According to RPBE, copper manganese tin sulfide (Cu2MnSnS4) (space group I-42m) (lattice fixed to that of Cu2MnSnSe4) (remark: doubtful) has a N(E) within ~0.2 eV of EF of 0.096 states/eV per atom and a spin polarization P close to the Fermi level of 22.16 %.
At the LDA (VWN) level, AlB2-type hafnium diboride (space group P6/mmm) shows a N(E) within ~0.2 eV of EF of 0.101 states/eV per atom.
According to TPSS, In2Au2SbAs2P (space group Pmm2) has a N(E) within ~0.2 eV of EF of 0.400 states/eV per atom.
According to GGA-PBE, SnGe9 (space group R3m) (-3.6% uniaxial strain along [1-100]) (remark: doubtful: the k-mesh, or the interpolation on it, may be too coarse) has a N(E) within ~0.2 eV of EF of 0.056 states/eV per atom.
At the DFT-LDA level, In2AlN2As (space group Imm2) shows a N(E) within ~0.2 eV of EF of 0.034 states/eV per atom.
At the SCAN level, Pt2Pd2GeSi3 (space group Pm) (ε = -3.6% along [100], all other strain components zero) shows a N(E) within ~0.2 eV of EF of 0.252 states/eV per atom.
According to DFT-LDA, PrFe2GaP (space group I4mm) (remark: doubtful) has a N(E) within ~0.2 eV of EF of 0.697 states/eV per atom.
According to r²SCAN, LiRuIn2 (space group Fm-3m) has a N(E) within ~0.2 eV of EF of 0.487 states/eV per atom and a ⟨vF⟩ of 6.627 10⁵ m/s.
At the GFN1-xTB (tight binding) level, TaSi4CGe4 (space group Imm2) shows a N(E) within ~0.2 eV of EF of 0.564 states/eV per atom.
At the GGA-PBEsol level, CuTa (space group Cmcm) shows a N(E) within ~0.2 eV of EF of 0.708 states/eV per atom.
According to GGA-PBEsol, NbMo3N4 (space group P2/m) ([001] axis strained uniaxially by -1%) has a N(E) within ~0.2 eV of EF of 0.466 states/eV per atom, a strain energy per atom of 2.300 meV per atom and a longitudinal stress in uniaxial tension (+) or compression (−) of -7.357 GPa.
At the r²SCAN level, hcp Hf (space group P63/mmc) (-1% uniaxial strain along [11-20]) shows a N(E) within ~0.2 eV of EF of 0.661 states/eV per atom, a ⟨vF⟩ of 4.598 10⁵ m/s, a strain energy per atom of 1.115 meV per atom and a longitudinal stress in uniaxial tension (+) or compression (−) of -1.555 GPa.
According to r²SCAN, TaSi2C3 (space group P3m1) (-0.5% (0001) biaxial strain) has a N(E) within ~0.2 eV of EF of 0.350 states/eV per atom.
At the PW91 level, ordered Ti0.5Zr0.5N (space group P4/mmm) shows a N(E) within ~0.2 eV of EF of 0.419 states/eV per atom and a ⟨vF⟩ of 7.195 10⁵ m/s.
According to GGA-PBE, CoCuAl (space group P3m1) has a N(E) within ~0.2 eV of EF of 0.812 states/eV per atom, a ⟨vF⟩ of 2.622 10⁵ m/s, a spin polarization P close to the Fermi level of -49.01 %, a maximum site-projected spin moment of 1.189 Bohr magnetons, an intraband plasma frequency ωp (isotropic average) of 4.971 eV and an in-plane Drude plasma frequency of 4.643 eV.
At the revPBE level, Ag5PdSn2 (space group Pmm2) shows a N(E) within ~0.2 eV of EF of 0.292 states/eV per atom.